## Pd3Pt3Cu2 in Immm
r²SCAN+SOC results
volume: 14.2 Å³ per atom

## Ti2MoZr6N3 in C2/m
PBEsol results
volume: 16.4 Å³ per atom